crystal; symmetry; system; method; remark; result
AuAl2; Fm-3m; Mg on Au's site; r2SCAN; -; "Bader charge of Mg 1.37 e; magnetic moment of Mg 0 μB; relaxation volume 8.8 Å³; shortest Mg-Al distance 2.72 Å"
an extra Mg atom in amorphous WO3; -; charge +2, mean over cells' lowest sites; r2SCAN; a learned potential made the glass; "Bader charge of Mg 1.79 e; net spin moment 0.0 μB"
rhenium (Re); No. 194; vacancy-mediated magnesium diffusion, substituting for Re, as a complex with a vacant Re site; r2SCAN; -; "Bader charge of Mg (at the transition state) 1.58 e; magnetic moment of Mg (at the transition state) 0 μB; relaxation volume (at the transition state) -1.1 Å³; shortest Mg-Re distance (at the transition state) 2.74 Å"
h-boron nitride; No. 194; magnesium–magnesium complex (Mg_B–Mg_B), at the measured lattice, charge -2, atom: Mg with 4 N at 1.92 to 2.15 Å, part of the defect; r2SCAN; -; Bader charge of Mg (ground state) 1.61 e
ZrSi2; Cmcm; Mg on Si's site, the lowest of the inequivalent sites; r2SCAN; -; "Bader charge of Mg 1.50 e; magnetic moment of Mg 0 μB; relaxation volume 5.5 Å³; shortest Mg-Si distance 2.67 Å; shortest Mg-Zr distance 2.92 Å"
magnesium monoxide (MgO); -; boron–vacancy complex (B_Mg–V_O), charge state +3; r2SCAN; -; "Bader charge of Mg (mean over 3 atoms 3.6 Å from the defect's centre) 1.66 e; Bader charge of O (one atom 3.9 Å from the defect's centre) -1.66 e"
monoclinic zirconium(IV) oxide; -; magnesium–nitrogen complex (Mg_Zr–N_O), charge +3, on the O site with 3 Zr at 2.05 to 2.16 Å, atom: Mg with 6 O at 1.96 to 2.24 Å, part of the defect; r2SCAN; -; Bader charge of Mg (ground state) 1.68 e